Calculated properties

solid Nb(C9H20N3)(NMe2)4 (C9H20N3 has SMILES CCN=C([N-]C(C)(C)C)N(C)C), molecular crystal, space group P21/c, 4 formula units per primitive cell, hypothetical packing copied from the Ta analogue
functional: rev-vdW-DF2
density ρ: 1.269 g/cm3
cell edge length parallel to the unique axis: 14.419 Å
lowest optic mode frequency at the Brillouin-zone centre: 19 cm^-1

polar Pca2₁ phase of ZrO2 with 6.25 cat.% Sr and compensating vacancies on 3.12% of O sites, the Sr filling adjacent cation planes perpendicular to b in turn, stress-free, Zr30Sr2O62 cell
functional: r2SCAN+rVV10
density ρ: 5.889 g/cm3
ω_eff of the polar phonons: 295 cm^-1

w-AlN:Sc with Sc at 41.7% of cation sites, (0001) film at -1% biaxial strain, one quasi-random Al28Sc20N48 cell
functional: r2SCAN+rVV10
density ρ: 3.430 g/cm3
effective polar phonon frequency for E ⊥ c: 610 cm^-1
effective polar-mode frequency along the c-axis: 492 cm^-1

Si+Ti co-substituted ZrO2 with the tetragonal P42/nmc structure (cation-site fractions: 6.25% Si, 6.25% Ti), stress-free, one quasi-random Zr28Si2Ti2O64 cell
functional: r2SCAN+rVV10
remark: the tetragonal cell is distorted, and is tetragonal only on average
density ρ: 5.817 g/cm3